DFT results

TaV2B2 (space group Pmc2_1, no. 26) | r2SCAN | shear modulus: 202 GPa | Young's modulus: 485 GPa
KTa(AsO4)2 (space group R-3) | r2SCAN | shear modulus: 19.3 GPa | Young's modulus: 42 GPa
Cr2Be3Ga (space group R-3m, no. 166) | r2SCAN | shear modulus: 123.9 GPa | Young's modulus: 268 GPa
Sr2CdBi2 (space group Cmc2_1, no. 36) | r²SCAN+rVV10 | shear modulus: 18 GPa | Young's modulus: 46 GPa
TaIrSi (space group Pnma, no. 62), spin-restricted | PBE | shear modulus: 126 GPa | Young's modulus: 325 GPa
α-lithium magnesium nitride (space group F-43m, no. 216) | r2SCAN | shear modulus: 91.5 GPa | Young's modulus: 214 GPa
lithium fluoride (space group Amm2, no. 38) | r²SCAN+rVV10 | shear modulus: 24 GPa | Young's modulus: 57 GPa [expt.: LiF (Fm-3m): shear modulus 48.9 GPa (298 K, Hill average of single-crystal elastic constants, ultrasonic), Young's modulus 113 GPa (polycrystal, 298 K)]
Rb3LuV2O8 (space group P-3m1, no. 164) | r²SCAN+rVV10 | shear modulus: 30 GPa | Young's modulus: 75 GPa
fluorite-type chromium dihydride, spin-restricted | PBE | shear modulus: 103 GPa | Young's modulus: 264 GPa
ZrSi2 (space group Cmcm) | PBE | shear modulus: 95.2 GPa | Young's modulus: 228 GPa [expt.: Young's modulus 234.8 GPa (orthorhombic)]
Zn3NiS4 (space group Pm-3m, no. 221) | r2SCAN | shear modulus: 60 GPa | Young's modulus: 150 GPa
LaB3O6 (space group C2/c), no spin | r²SCAN+rVV10 | shear modulus: 57.7 GPa | Young's modulus: 151 GPa
ThZr2S4 (space group P2/m, no. 10) | r2SCAN | shear modulus: 42 GPa | Young's modulus: 110 GPa
TiCu4Al (space group F-43m, no. 216) | r2SCAN | shear modulus: 63 GPa | Young's modulus: 165 GPa
B2 RhAl (space group Pm-3m) | PBE | shear modulus: 102 GPa | Young's modulus: 261 GPa
AlB2-type ZrB2 (space group P6/mmm) | r2SCAN | shear modulus: 238 GPa | Young's modulus: 538 GPa [expt.: shear modulus 220 GPa (ceramic, >95% dense), Young's modulus 489 GPa (AlB2 type (C32), ceramic, 99.8% dense)]